Simulation summary

DFT (r2SCAN) run on Zr2VNiGe2 in P-4m2 (remark: doubtful; without LO-TO splitting) finished: highest Γ-point phonon frequency = 303 1/cm
GW (G0W0@HSE06) run on La3Ag3Sb4 in I-43d, on the lattice of La3Au3Sb4 finished: computed minimum direct energy gap = 1.048 eV
hybrid DFT (HSE06) run on Ti₅In₄Si in P4/mmm, No. 123 (remark: doubtful: it includes the strain energy of another functional's geometry) finished: ΔH_f = -0.30 eV atom⁻¹
PET-OMat-S (machine-learned potential) run on LaLu₃As₄ in Cmmm, No. 65 finished: wavenumber of the lowest-lying optical phonon at the Brillouin zone centre (negative if imaginary) = 68.21 1/cm
SevenNet-l3i5 (machine-learned potential) run on ScAl₆BP₈ in P3m1, No. 156 finished: elastic tensor component C11 = 109.4 GPa, elastic tensor component C12 = 68.89 GPa, elastic tensor component C13 = 53.58 GPa, elastic tensor component C33 = 177.7 GPa, elastic tensor component C44 = -3.92 GPa
DFT (PBEsol) run on CoNi₂Ag₃Sn₆ in Pm, No. 6 finished: ΔH_f = 0.05 eV atom⁻¹
WC run on Ca₆HfS₈ in Fm3̄m, No. 225, -1.5% uniaxial strain along [111] finished: computed minimum direct energy gap = 2.063 eV
DFT (LDA) run on BaAg2TiSSe3 in Cm finished: computed minimum direct energy gap = 0.324 eV
MS-PBEl run on RhCoRu2Ni2 in Cm finished: net spin moment = 0.48 μ_B/atom
hybrid DFT (HSE06) run on CaAl₂Te₄ in I422, No. 97 finished: conduction-band effective mass = 0.28 m_e
rev-vdW-DF2 run on CdSc₂S₄ in R3̄m, No. 166 finished: conduction-band effective mass = 0.86 m_e
PET-OMat-S (machine-learned potential) run on KYCl₂Br₂ in R3m, No. 160 finished: elastic tensor component C11 = 23.69 GPa, elastic tensor component C12 = 34.86 GPa, elastic tensor component C13 = 14.42 GPa, elastic tensor component C33 = 26.44 GPa, elastic tensor component C44 = 11.60 GPa
DFT (PBEsol) run on Rb2TlCl5 in I4mm, on the lattice of Cs2TlCl5 finished: threshold energy for strong absorption (10 per micrometer) = 2.903 eV, reflectance (589 nm) = 10.30 %, refractive index n (λ = 589 nm) = 1.945, 589 nm extinction coefficient = 0.000, refractive index n (λ = 193 nm) = 1.998, 193 nm extinction coefficient = 0.252
GW (G0W0@HSE06) run on Ba2AsH in P4/nmm finished: computed band-gap energy = 1.59 eV
rSCAN run on Sc₅As₄Te in Immm, No. 71 (remark: doubtful: it includes the strain energy of another functional's geometry) finished: ΔH_f = -1.56 eV atom⁻¹
DFT (PBEsol) run on CaPt₄In₂Sn in R3̄m, No. 166, on the lattice of CaAu4In2Sn finished: mean nearest-neighbour distance = 2.783 Å, mean distance between the Pt site and its first-shell neighbors = 3.116 Å